Computed values

formula  symmetry  case  functional  remark  principal ⁹¹Zr hyperfine value (smallest in size) [MHz]  principal ⁹¹Zr hyperfine value (middle in size) [MHz]  principal ⁹¹Zr hyperfine value (largest in size) [MHz]
ordered Hf$_{0.5}$Zr$_{0.5}$O$_{2}$  Pc  pair made of a gallium-for-hafnium substitution and a tungsten-for-hafnium substitution, polar orthorhombic phase, Hf and Zr in alternate (001) planes, charge -1, spin 1, about C1 symmetry, nucleus: Zr with 7 O at 2.02 to 2.31 Å, 3.41 Å from the atom with the most spin  HSE  hardly checked against measurements for such a metal; the isotropic part is numerically unsure by about 3 MHz; the isotropic part lacks core polarization  -4.95  -5.52  -5.90
monoclinic zirconia  -  pair made of a carbon-for-oxygen substitution and an yttrium-for-zirconium substitution, charge +2, spin 1/2, on the O site with 3 Zr at a mean 2.09 Å, about C1 symmetry, nucleus: Zr with 6 O at 2.07 to 2.24 Å and 1 C at 2.31 Å, 2.31 Å from the atom with the most spin  HSE  the isotropic part is numerically unsure by about 3 MHz; the isotropic part lacks core polarization  3.16  -6.06  -38.8